Simulation summary

monoclinic FeNiO$_5$P (C2/c) (transition: Néel) was studied in r2SCAN+U fit to orders, Monte Carlo, where its Néel temperature from energy mapping equals 198 K.